Simulation summary

Compound  Symmetry  Case  Method  Remark  Result
a-HfO₂ with an OH site density of 6.7 sites/nm²  -  H2 adsorbed on a full inhibitor layer of acetic acid (bound by AcOH + OH* → C2H3O2* + H2O; 6.7 per nm²), 1.19 nm² cell  transition-state theory on rev-vdW-DF2//r2SCAN+rVV10  r2SCAN+rVV10 missed its lab check on layers' densities and losses; one patch of a glass that a learned potential made  Arrhenius desorption activation energy of the intact molecule at 250 °C 0.01 eV; base-10 logarithm of the rate constant for desorption of the intact molecule in s⁻¹ at 150 °C 12.4; base-10 logarithm of the rate constant for desorption of the intact molecule in s⁻¹ at 250 °C 12.4; base-10 logarithm of the rate constant for desorption of the intact molecule in s⁻¹ at 350 °C 12.4; base-10 logarithm of the rate constant for desorption of the intact molecule in s⁻¹ at 450 °C 12.4
AlCo  #221  interstitial chlorine, most stable site, Cl next to 4 Co and 2 Al  DFT (r2SCAN)  run without spin, though r2SCAN would give the crystal moments; rough, from a coarse k-mesh  relaxation volume 25.2 Å3
GaSb  #216  γ-line for a rigid shift of 1/2[11̄0] on the (111) plane, in the shuffle set, under 3% tensile strain along the plane's normal, counting the work against that constant stress  DFT (r2SCAN)  -  magnitude of the slip displacement vector 4.336 angstrom
clean (100)-oriented TiN surface  -  reaction Ru(C6H6)(chd) → Ru(chd)* + C6H6* (Ru(C6H6)(chd) = (benzene)(1,3-cyclohexadiene)ruthenium) at a full inhibitor layer of acetic acid (bound by AcOH → C2H3O2* + ½ H2; 5.6 per nm²), less one molecule per cell,, 1.78 nm² cell  optB88-vdW//r2SCAN+rVV10  not checked against measurements; from a constrained structure, not a true saddle  transition-state energy relative to the separated reactants -0.49 eV; ΔE‡ shift of the TS level by the inhibitor (inhibited − uninhibited, best site on each) 0.50 eV
Ce-doped tetragonal HfO₂ (P42/nmc) with 12.5% of the cation sites substituted  -  clamped to the polar phase's (111) plane at 0% biaxial strain, in its own lowest orientation, one quasi-random Hf28Ce4O64 cell  HSE06 on r2SCAN+rVV10 geometries  not checked against measurements; the tetragonal cell is distorted, and is tetragonal only on average  theoretical band gap (counting any defect levels) 3.82 eV
Si(100)-(2×1):Cl with one Cl per dimer atom  -  reaction SiHCl3 → SiHCl2* + Cl* (opening one of the surface's Si-Si bonds), 1.18 nm² cell, gas at 10 Pa  transition-state theory on r2SCAN+rVV10  this method missed its lab check on sticking probabilities; a higher saddle may lie on the way; an unconfirmed saddle; with estimated vibrations  log₁₀ of the Arrhenius prefactor for the surface reaction starting from the adsorbed state, in s⁻¹, at 250 °C 11.4; decadic logarithm of the rate coefficient in s⁻¹ for reaction out of the adsorbed state at 250 °C -20.6
XeF₂ on rutile TiO₂(110) with a fluorinated surface of 5.2 terminal and 5.2 bridging F per nm²  -  coverage 0.87 per nm², intact  r2SCAN+rVV10  not checked against measurements; depends on the slab's thickness; the surface is metastable, as it has a lower form  binding energy to the surface (negative if bound) -0.32 eV
3C-SiC  -  carbon vacancy, 3C polytype, charge +1, spin 1/2, about Cs symmetry, nucleus: Si with 4 C at 1.87 to 1.88 Å, 4.5 Å from the atom with the most spin, mean of 4 alike  r2SCAN on HSE06 geometries  the isotropic part lacks core polarization  isotropic hyperfine constant a(²⁹Si) -11.7 MHz; b(²⁹Si) (A∥ = a + 2b) -0.56 MHz
gas-phase dissociative electron attachment e⁻ + Ge(O)Me2 → GeMe2⁻ + O  -  -  CCSD(T)//ωB97X-D3(BJ)  not checked against measurements  thermochemical threshold E_th(0 K) 4.32 eV
clean Si(001)-2×1 with a single Sn atom immediately beneath the site  -  reaction BH3(g) → BH2* + H* (dissociative adsorption) at the two atoms of one dimer (bare Si and bare Si), 2.36 nm² cell  rev-vdW-DF2//r2SCAN+rVV10  r2SCAN+rVV10 missed its lab check on barriers  activation energy with respect to the adsorbed reactant 0.07 eV; transition-state energy relative to the separated reactants -1.84 eV; reverse reaction barrier 0.04 eV
the reaction Mo(N(CH3)2)4(g) + 2 NH3(g) → Mo(s) + 2 CH3NCH2(g) + 4 CH3NH2(g)  -  -  ωB97M-V with measured sublimation enthalpies  this method missed its lab check  reaction enthalpy at 298 K 0.11 eV
amorphous ternary oxide containing indium and zinc in a mole ratio of 1 to 1  -  O atom (neighbours Zn at 1.98 Å (which has 5 O), Zn at 2.05 Å (4 O), In at 2.08 Å (6 O), In at 2.11 Å (5 O)), defect-free, quenched sample 2, 1 eV broadening, energy scale calibrated to ZnO's measured peak  r2SCAN with a full core hole  such values missed their lab check; a learned potential made the glass  oxygen K-edge photoabsorption onset (defined by σ reaching 0.25 Mb) 532.04 eV; center of gravity of the O K-edge absorption from 528 to 548 eV 538.59 eV; energy position of peak 1 of 3 in the O K-edge X-ray absorption near-edge structure 533.3 eV; O K-edge NEXAFS peak energy (2nd peak out of 3) 535.3 eV; photon energy at the 3rd of 3 O K-edge absorption maxima 538.5 eV
diamond-cubic Ge  -  divacancy (V_Ge–V_Ge), at the measured lattice, charge -3, spin 1/2, about C1 symmetry, nucleus: Ge with 3 Ge at 2.49 to 2.53 Å, 4.28 Å from the atom with the most spin  hybrid DFT (HSE06)  probably depends on the cell's size; sensitive to the k-mesh; rough, as it's sensitive to the k-mesh; the isotropic part lacks core polarization  smallest-magnitude principal value of the ⁷³Ge hyperfine tensor 41.0 MHz; germanium-73 hyperfine tensor eigenvalue with the middle absolute value 41.9 MHz; ⁷³Ge principal hyperfine coupling constant (largest in magnitude) 45.8 MHz
neutral C atom interacting with a neutral Rb atom in vacuum  -  lowest electronic state found  scalar-relativistic r2SCAN  -  E(HOMO) at a distance of 0.4 Å -3.48 eV; E(HOMO) at a distance of 0.45 Å -3.43 eV; E(HOMO) at a distance of 0.5 Å -3.56 eV; E(HOMO) at a distance of 0.6 Å -4.10 eV; E(HOMO) at a distance of 0.7 Å -4.35 eV; E(HOMO) at a distance of 0.8 Å -4.04 eV
planar-constrained layered hexagonal phase of Al₀.₇₅Sc₀.₂₅N with 4.17% of the cations replaced by Mg and 4.17% of the anions by O  -  stress-free, one quasi-random Al34Sc12Mg2N46O2 cell  DFT (r2SCAN)  the same calculation in HSE06 missed its lab check  theoretical band gap (counting any defect levels) 2.15 eV
a-In–Ga–Zn–O with cation ratio In:Ga:Zn = 1:3:2  -  Zn atom (bonded to 4 O; 3.54 Å from the defect) at an O vacancy (charge 0; the missing O was bonded to 1 In, 1 Ga and 2 Zn; nearest metals Ga at 1.5 Å, Zn at 1.5 Å, Zn at 2.3 Å, In at 2.7 Å and Ga at 3.4 Å)  DFT (r2SCAN)  such values missed their lab check; a learned potential made the glass  C_Q(⁶⁷Zn) 18.6 MHz; electric field gradient asymmetry parameter 0.62
low-density non-crystalline InGaZnO₄ (mass density 4.75 g/cm³)  -  O atom (neighbours Zn at 1.87 Å (which has 4 O), Zn at 1.99 Å (4 O), Zn at 2.06 Å (5 O), In at 2.24 Å (5 O)), defect-free, quenched sample 3  r2SCAN ΔSCF  not checked against measurements; a learned potential made the glass  oxygen 1s core-level binding energy minus its mean value in the film without defects -0.32 eV
gaseous BaH2  -  name: barium dihydride  binary-encounter-Bethe (BEB) theory on Hartree-Fock orbitals with an ωB97M-V threshold  not checked against measurements; too low, as an outer core shell is left out  maximum of the total ionization cross section σ_ion(E) for electron collisions 7.81 Å²; energy of the electron-impact ionisation cross-section maximum 35 eV
the aqueous equilibrium [Ru(NH3)(H2O)5]²⁺ ⇌ [Ru(NH3)(OH)(H2O)4]⁺ + H⁺  -  -  LC-ωPBE-D3(BJ)/SMD//B3LYP-D4 with no outer waters and a literature proton hydration energy  the same calculation in ωB97M-V/SMD missed its lab check; the method's mean absolute error on like measurements is 4.1 log units  −log K_a at 25 °C 12.9
Cu  #225  Mg solute substituting for Cu at the 60° dislocation with Burgers vector 1/2⟨110⟩, Burgers vector 1/2⟨110⟩, line along ⟨110⟩, glide plane (111), one defect per 7.6 Å of line  DFT-PBEsol  the same calculation in r2SCAN missed its lab check  E_b to the dislocation, positive if attractive 0.32 eV
precursor complex for the gas-phase MoOCl₃ + SiH₂ → MoO(SiH₂Cl)Cl₂ insertion  -  doublet  r2SCAN-D4//ωB97X-D3(BJ)  not checked against measurements  ΔH(298 K) relative to separated reactants -64.3 kJ mol⁻¹
layered hexagonal (held flat) Al0.75Sc0.25N with La on 8.33% of the cation sites  -  clamped to the wurtzite phase's (0001) plane at +1% biaxial strain, one quasi-random Al32Sc12La4N48 cell  DFT (LDA)  not checked against measurements  relative energy with respect to the wurtzite film 239.5 meV per formula unit
non-crystalline Si₃N₄ with 4.3 surface NH₂ and 4.3 surface NH per square nanometer  -  reaction N-H* + SiMe3(OMe) → N-SiMe3* + MeOH (SiMe3(OMe) = methoxytrimethylsilane), 1.16 nm² cell, gas at 10 Pa  transition-state theory on rev-vdW-DF2//r2SCAN+rVV10  this method missed its lab check on sticking probabilities; a higher saddle may lie on the way; its edge-sharing tetrahedra may be unusually reactive; one patch of a glass that a learned potential made; the slab has a lower form  Arrhenius E_a of the reaction from the adsorbed state at 250 °C 1.25 eV; decadic logarithm of the rate coefficient in s⁻¹ for reaction out of the adsorbed state at 250 °C -1.7; log10 of the backward rate constant (s⁻¹) at 250 °C 4.3; log10 of the reaction probability per impingement at T = 250 °C -14.1
Mo_Se–V_Se complex with the vacancy across the layer in free-standing monolayer 2H-MoSe₂  -  -  rev-vdW-DF2  not checked against measurements  E_b (neutral pair from neutral constituents, positive means attraction) 0.68 eV
hydroxylated α-cristobalite SiO₂(101) (4.9 OH/nm², single silanols)  -  etch step (*CH2)SiF2(CH3) + HF(g) → *CH3 + SiF3(CH3)(g) (HF breaking the last Si-C back bond), 1.63 nm² cell  r2SCAN+rVV10  -  Δμ per cell along the outward normal (final minus initial surface, any gaseous product removed) 0.18 e Å
V_O near the a-Al₂O₃/a-In₃GaZn₂O₈ interface  -  1.4 Å into the amorphous In3GaZn2O8 from interface 2, at a site bonded to 1 Ga + 2 In + 1 Zn  HISS  one site in one model; the glass itself may hold the carrier; not converged with the cell's size; a lower structure may be missing; the same calculation in HSE06 missed its lab check  ε(+2/0) − E_VBM, a-In₃GaZn₂O₈ 2.77 eV
beta-Ga₂O₃  #12  nitrogen-for-oxygen substitution, charge 0, spin 1/2, on the O site with 3 Ga at a mean 1.87 Å, about Cs symmetry, nucleus: Ga with 6 O at 1.94 to 2.09 Å, 3.47 Å from the atom with the most spin  PBEsol on HSE06 geometries  -  e²qQ/h for ⁶⁹Ga 9.83 MHz; net unpaired spin inside the atomic Voronoi polyhedron -0.001 electrons
adsorbate-free Rh(111)  -  reaction Me* + H* → CH4 (ligand's removal by adsorbed hydrogen; following CH4 → Me* + H*), 0.99 nm² cell  r2SCAN+rVV10  not checked against measurements; r2SCAN+rVV10's magnetism here may be an artefact; the reference surface isn't in its lowest form  barrier height 0.64 eV; reverse barrier from the adsorbed products 0.61 eV
Al₃YN₄  #8  boron-for-aluminum substitution, an ordered alloy, on the 2a site with 4 N neighbours at a mean 1.92 Å  DD-RSH-CAM  -  (+1/0) donor level above the valence band 1.30 eV; donor ionization energy (+1/0) 2.97 eV; acceptor ionization energy (0/−1) 4.06 eV; (0/−1) acceptor level below the conduction band 0.21 eV
wurtzite GaN containing 41.7 at.% scandium relative to total cations  -  stress-free, one quasi-random Ga28Sc20N48 cell, single domain  DFT-PBEsol  not checked against measurements  C11 262 GPa; C12 138 GPa; C13 124 GPa; C33 191 GPa; C44 71 GPa
zinc blende ZnSe  -  interstitial silicon  r2SCAN with HSE06 band edges  a lower state may be missing; a charge may not be stable  zero-phonon line (ZPL) for hole capture at q = +1 1.39 eV; Franck–Condon relaxation energy on hole trapping by the +1 charge state 0.74 eV; mean phonon energy ħω for hole capture at q = +1 19 meV; lower bound on the HR factor for hole capture at charge +1 38.1; ΔE_b (classical, nonradiative hole capture, q = +1) 0.15 eV; 300 K emission peak width (FWHM) for capture of a VBM hole by the +1 charge state 0.47 eV
gaseous Ru(C2H4)(CO)4  -  name: tetracarbonyl(ethylene)ruthenium  PBE0-D3(BJ)//ωB97X-D3(BJ)  not checked against measurements  vertical IE 8.38 eV; IP_ad 7.52 eV; electron affinity (adiabatic) 0.67 eV; VDE of the anion 1.85 eV